Simulation summary

1. NbCo<sub>3</sub>Ni<sub>2</sub> (P4/mmm): DFT-PBEsol density 9.281 g/cm³, mean distance to the nearest neighbour 2.451 Å, lattice constant a 2.566 Å, lattice constant c 10.52 Å, mean distance from the Ni site to its 8 nearest neighbours 2.437 Å
2. CdWSe<sub>4</sub> (P2/c): HSEsol calculated band gap 0.00 eV
3. ZrTi<sub>4</sub>Se<sub>10</sub> (P-3m1): HSE06+D3(BJ) calculated band gap 0.00 eV
4. Ta<sub>3</sub>CoAu<sub>2</sub>Zn<sub>6</sub> (Cmmm): PBEsol+SOC (remark: not the ground state) density of states within about 0.4 eV of the Fermi level 0.571 states/eV per atom, largest spin moment on one atom 1.203 μB, largest orbital moment on one atom, in size 0.095 μB
5. MgZrRuRh (P-42m): DFT-PBEsol transverse speed of sound in a polycrystal 2.969 km/s, elastic Debye temperature 393.7 K
6. Zn4TeSSe2 (Cm, monoclinic), ε_[010] = +2.4%, uniaxial: DFT-r2SCAN energy relative to the unstrained cell 3.147 meV/atom, uniaxial stress, positive in tension 1.815 GPa
7. Zn<sub>8</sub>S<sub>5</sub>Se<sub>2</sub>Te (P3m1): DFT-PBEsol onset of strong absorption (10 per μm) 3.010 eV, reflectance at 589 nm 24.43 %, refractive index at 589 nm 2.948, extinction coefficient at 589 nm 0.138, refractive index at 193 nm 1.985, extinction coefficient at 193 nm 2.253
8. MgHg<sub>3</sub>Te<sub>4</sub> (P-4m2): DFT-r2SCAN volume 35.1 Å³ per atom